First-principles data

Formula & Space group & System & Method & Vacuum work function [eV] \\
\hline
LaCuSb2 & P4/nmm & (001) surface, ending in La over Sb & r²SCAN+rVV10 & 2.20 \\
cubic iron digermanide(110) slab & Fm-3m, No. 225 & half a layer of FeGe2 termination above FeGe2 & r2SCAN & 4.67 \\
orthorhombic Ho2CuGe6(100) slab & Amm2, No. 38 & CuGe4 termination above Ho2Ge2 & r2SCAN & 4.89 \\
monoclinic Sb2AsSe(201) slab & Cm, No. 8 & Sb termination above Sb and As & r²SCAN+rVV10 & 4.21 \\
half-Heusler ScPtBi(111) slab & - & Bi termination above Pt & r2SCAN & 4.66 \\
TbCu4Al8 & I4/mmm & (101) surface, ending in half a plane of Al over Al and Cu2Al2 & r2SCAN & 4.32 \\
V8GaC4 & C2/m & (001) surface, ending in half a plane of Ga over V & r2SCAN & 4.12 \\
Sr2Cu3O4Br2 & I4/mmm & (001) surface, ending in half a plane of Br over Sr & r2SCAN & 5.43 \\
orthorhombic SrPd2Al5(011) slab & Immm, No. 71 & Al termination above Pd & r2SCAN & 4.25 \\
cubic NiZnSb(110) slab & F-43m, No. 216 & NiZnSb termination above NiZnSb & r2SCAN & 4.69 \\
cubic Ba2Ir3O9(111) slab & I23, No. 197 & BaO3 termination above 3 O & r2SCAN & 4.24 \\
cubic HfZr3O(111) slab & Pm-3m, No. 221 & half a layer of O termination above HfZr3 & r2SCAN & 4.24 \\
orthorhombic Ti3Rh2Pt(131) slab & Cmmm, No. 65 & Ti3Rh2Pt termination above Ti3Rh2Pt & r2SCAN & 4.25 \\
trigonal YAl2Ge2(10-10) slab & P-3m1, No. 164 & half a layer of Y termination above AlGe & r2SCAN & 3.36 \\
LuFe2Si2 & I4/mmm & (101) surface, ending in Fe over Si & r2SCAN & 4.43 \\
cubic TmNi4In(110) slab & F-43m, No. 216 & half a layer of Ni termination above TmNi2In & r2SCAN & 4.08 \\